compound & symmetry & method & magnetic moment [μ_B/atom] \\
\hline
CoNi14In & Amm2 & DFT-r2SCAN & 0.69 \\
Fe2Al & Pnma & DFT-r2SCAN & 1.63 \\